Zn5O2(AsO4)2 (space group P-1) / r2SCAN+U+rVV10 / calculated min. direct gap 2.26 eV
Mn5Co6Ga (space group Cmmm) / r²SCAN / calculated band gap 0.0 eV
Si2BP (space group P2221) / r2SCAN+rVV10 / magnetic moment per atom 0.0 μ_B/atom
InSiS$_3$ (space group P$\bar{3}$1m) / HSE / calculated min. direct gap 2.91 eV
Ni3Rh4 (space group I4/mmm), (001) surface / r²SCAN / surface energy 2.5 J/m²
Hf$_2$CoIn(331) slab (space group Fm$\bar{3}$m) / r²SCAN / surface energy 1.6 J/m²
ZrNb$_7$ (space group R$\bar{3}$m) / r²SCAN / average volume per atom 19 Å^3/atom
CaAgF$_5$ (space group P$\bar{1}$) / r²SCAN (remark: the magnetic order is undecided) / magnetic moment per atom 0.1 μ_B/atom